First-principles data

Compound & Space group & System & Method & Remark & Result & expt. \\
\hline
In3Al2GaP3As3 & Cm & - & PBEsol+D3(BJ) & - & V/N 23.4 A^3/atom & - \\
zinc-blende GaN & F-43m & - & DFT-HSE06 & - & calculated band gap 3.05 eV & band gap 3.3 eV (zincblende, 0 K) \\
CdHgZn2S4 & Cm & neutral Hg-on-Cd antisite, under +1% of biaxial strain in the (10-10) plane, 32-atom cell, from the pure elements & MACE-MPA-0+D3(BJ) (machine-learned potential) & - & ΔE_f 0.97 eV & - \\
Cu-Ga-Al compound CuGaAl & F-43m & (110)-oriented surface, film 6.1 angstroms in thickness & PBE+D4 & - & vacuum work function 4.43 eV & - \\
rock-salt rubidium bromide & - & (110)-oriented surface, film 7.3 angstroms in thickness & DFT-PBEsol & - & calculated band gap 3.60 eV & bulk RbBr (rocksalt, Fm-3m): band gap 7.4 eV \\
Au-In-Sn compound Au5InSn6 & C2/m & - & DFT-PBEsol & - & lattice constant a 22.94 Å; lattice parameter b 4.418 Å; c 5.560 Å; conventional unit cell angle β 91.02 deg & - \\
InGa3TeSe3 & P1 & neutral Se antisite on the Te site (site 1 of 2), 32-atom supercell, elemental reference states & PBE+D3(BJ) & - & ΔE_f -0.50 eV & - \\
MgHg3Ge2Se8 & C2 & - & DFT-PBE & - & excess enthalpy over a mechanical mixture of I-4 Hg2GeSe4 and I-4 Mg2GeSe4 0.283 meV atom⁻¹ & - \\
HfSn2S5Se & P3m1 & neutral S vacancy (site 2 of 5), 36-atom cell, from the pure elements & PBE+D3(BJ) & doubtful & ΔE_f 1.83 eV & - \\
Mo2SeS3 & Cm & - & PET-OMat-S+D3(BJ) (machine-learned potential) & - & V/N 18.0 A^3/atom & - \\
SiO2 (silicon(IV) oxide) & Pna2_1 & (010)-oriented surface, film 10.6 angstroms in thickness & HSE06@PBE & - & calculated band gap 5.67 eV & bulk SiO2 (phase not stated): band gap 9.2 eV \\
palladium nickel silicide PdNiSi2 & Pmn2_1 & (100)-oriented surface, film 3.4 angstroms in thickness & DFT-PBEsol & - & vacuum work function 4.80 eV & - \\